Within PBEsol, InGa₃PSb₃ (Amm2) (-1.5% biaxial strain in the (100) plane) is found to have a strain energy per atom of 4.316 meV per atom and a mean in-plane stress (negative in compression) of -1.665 GPa.

Within PBEsol, Fe₅Pt₂PdNi₂ (P4/mmm) (-2.4% biaxial strain in the (100) plane) (remark: doubtful) is found to have a strain energy per atom of 20.42 meV per atom.

C₂N₂Te₃ (Pnma) (+3.6% biaxial strain in the (100) plane) was studied in r2SCAN+D3(BJ), where its strain energy per atom equals 3.978 meV per atom and its mean in-plane stress (negative in compression) equals 0.648 GPa.

YAgSe₂ (C2/m) (+3% biaxial strain in the (100) plane) was studied in PET-MAD-S 1.6 (machine-learned potential), where its strain energy per atom equals 11.70 meV per atom and its mean in-plane stress (negative in compression) equals 2.295 GPa.

Within SevenNet-l3i5 (machine-learned potential), Sr₂Ni₂As₂N (C2/m) (+2% uniaxial strain along [001]) is found to have a strain energy per atom of 1.246 meV per atom and a uniaxial stress (+ tensile, − compressive) of 0.982 GPa.

Mg₂Ir₂Ga₃ (C2/m) (+2.4% biaxial strain in the (001) plane) was studied in PBEsol (remark: doubtful), where its strain energy per atom equals 7.556 meV per atom.

Within PBEsol, Ga₂STe₂ (Imm2) (-0.75% biaxial strain in the (100) plane) is found to have a strain energy per atom of 0.936 meV per atom and a mean in-plane stress (negative in compression) of -0.590 GPa.

Co3CuAl3 (R3m) (+3% uniaxial strain along [0001], other dimensions held) was studied in PET-OMat-S (machine-learned potential), where its strain energy per atom equals 8.512 meV per atom and its uniaxial stress (+ tensile, − compressive) equals 6.844 GPa.

Within MACE-MPA-0 (machine-learned potential), Ta₄Co₇Ag (R-3m) (-1% uniaxial strain along [1-100]) is found to have a strain energy per atom of 0.942 meV per atom and a uniaxial stress (+ tensile, − compressive) of -2.274 GPa.

C₆HF₅O (Cc) (-2% uniaxial strain along [100]) was studied in rVV10, where its strain energy per atom equals 0.204 meV per atom and its uniaxial stress (+ tensile, − compressive) equals -0.263 GPa.

ZnCd₄S₄Se (P1) (-1.5% uniaxial strain along [010]) was studied in Stillinger-Weber (force field), where its strain energy per atom equals 1.662 meV per atom and its uniaxial stress (+ tensile, − compressive) equals -1.464 GPa.

Within MACE-MPA-0 (machine-learned potential), SnPdTe₃Se (P3m1) (-0.75% biaxial strain in the (0001) plane) is found to have a strain energy per atom of 0.655 meV per atom and a mean in-plane stress (negative in compression) of -0.532 GPa.